Sr-Mg-Ni-Zn compound SrMgNiZn2 (Imm2) by r²SCAN => strontium electric field gradient (Vzz) 4.35 ×10²¹ V/m², EFG asymmetry (Sr) 0.45, magnitude of the Sr quadrupole coupling constant 32.0 MHz, max. NQR freq. (Sr) 5.25 MHz, magnesium electric field gradient (Vzz) -0.59 ×10²¹ V/m², EFG asymmetry (Mg) 0.83
Ti4C2SbSe (P-6m2) by r²SCAN => imaginary part of the dielectric constant due to interband transitions at 0.5 eV 53, imaginary part of the dielectric constant due to interband transitions at 0.75 eV 38, imaginary part of the dielectric constant due to interband transitions at 1 eV 37, imaginary part of the dielectric constant due to interband transitions at 1.25 eV 33, imaginary part of the dielectric constant due to interband transitions at 1.5 eV 24, imaginary part of the dielectric constant due to interband transitions at 2 eV 16
AlO(OH) (Cmc21) by r2SCAN+rVV10 => elastic tensor component C11 362 GPa, elastic tensor component C12 21.0 GPa, elastic tensor component C13 91.1 GPa, elastic tensor component C22 133 GPa, elastic tensor component C23 74.7 GPa, elastic tensor component C33 332 GPa
Tl2Cr3Se6 (C2/m) by r²SCAN => μ_0M_s 0.36 T, spin polarisation at the Fermi level 68 %